Calculated properties

Formula, Case, Theory, Remark, Result
uncovered (111) face of iridium, "Ru atom (in C7H9Ru; bonded to 5 C, and to 4 Ir of the surface) of the adsorbed product of the step Ru(EtCp)2 → Ru(EtCp)* + EtCp*, adsorbed at a surface density of 0.98 × 10¹⁴ per cm²", r2SCAN ΔSCF on r2SCAN+rVV10 geometries, not checked against measurements; the product may have lower forms; less sure for a transition metal in a compound, "core-level Ru 3d5/2 binding-energy shift (relative to Ru bonded to 10 C in gaseous Ru(EtCp)2, after adding the adsorbate-free surface's work function) -0.23 eV; initial-state part of the Ru 3d5/2 shift (relative to Ru bonded to 10 C in gaseous Ru(EtCp)2, after adding the adsorbate-free surface's work function) 2.74 eV; final-state (screening) part of the Ru 3d5/2 shift (relative to Ru bonded to 10 C in gaseous Ru(EtCp)2, after adding the adsorbate-free surface's work function) -2.97 eV"
"Zn_Si in TiSi(210) (Si/Ti-terminated, site depth 0.7 Å)", b < c < a setting, RPBE on rescaled rev-vdW-DF2 geometries, "the same calculation in rev-vdW-DF2 missed its lab check on pure metals; run without spin, though it may be magnetic", "substitution energy E_sub (Zn on the Si site, elemental solid reference states) 1.43 eV; impurity segregation energy, E(this site) − E(same site type 5.0 Å deep) 0.24 eV"
m-HfO₂, "V_O-W_Hf complex, charge -1, spin 3/2, on the O site with 3 Hf at a mean 2.08 Å, about C1 symmetry, nucleus: Hf with 6 O at 2.04 to 2.25 Å, 2.95 Å from the atom with the most spin", DD-PBE0 on HSE06 geometries, -, Voronoi spin population of the atom 0.052 electrons
zb-GaN:Sb with Sb on 16.7% of cation sites, "σ = 0, single SQS configuration, Ga₄₀Sb₈N₄₈", r2SCAN+rVV10, -, effective coordination number of gallium 4.0; mean interatomic distance from Ga to its bonded neighbors 1.959 Å; effective coordination number of antimony 3.4; mean interatomic distance from Sb to its bonded neighbors 2.153 Å; effective coordination number of nitrogen 3.7; mean interatomic distance from N to its bonded neighbors 1.972 Å
Ga1 P1, "Cu_Ga, charge -1, spin 1/2, about C1 symmetry, nucleus: P with 4 Ga at 2.36 to 2.38 Å, 5.89 Å from the atom with the most spin, mean of 2 alike", DD-PBE0 on HSE06 geometries, -, Voronoi spin population of the atom 0.027 electrons
4% biaxially tensile-strained free-standing ML 2H-MoS₂ containing one F_S defect, -, r2SCAN+rVV10 + SOC, such values missed their lab check, trap level Et − Ev (+/0) 0.29 eV; trap depth Ec − Et (+/0) 0.59 eV; ε(+1/0) vs. vacuum -5.61 eV
"aqueous conversion of [Fe(C6H5O2)(H2O)4]⁺ (octahedral, quintet, ligand bound by 1 phenolic O and 1 phenolic OH, protonated at coordinated phenolic O) to [Fe(C6H5O2)(H2O)5]⁺ (octahedral, quintet, ligand bound by 1 phenolic O, protonated at phenolic O)", "balanced by liquid water; ligand, in any protonation state: catecholate", ωB97M-V/SMD//B3LYP-D4 with 12 explicit outer waters and a learned potential's vibrations, not checked against measurements; unsure by about 10 kJ/mol, ΔG°(25 °C) 9.0 kJ/mol
bare Mo(110), "C atom (bonded to 3 H and F) of intact adsorbed CH3F, coverage 0.89 per nm²", PBEsol ΔSCF on r2SCAN+rVV10 geometries, not checked against measurements, "C 1s CLS (reference: C bonded to 3 H and F in CH₃F gas, WF of the adsorbate-free surface added) -1.99 eV"